Simulation summary

Q: What does r²SCAN give for cubic BiIrSe in P2_13?
A: The powder SHG coefficient is 80.2 pm/V, the maximum SHG coefficient d for parallel pump and harmonic polarizations is 110 pm/V, the refractive index n is 4.574 and the Miller coefficient is 0.010 pm/V.

Q: What does HSE06 + SOC give for positive charge carriers (holes) in cubic Be3Se4Zn in P-43m?
A: The max. power factor/τ (Seebeck magnitude ≥ 100 μV/K, T = 600 K) is 25 ×10¹⁰ W/(m K² s).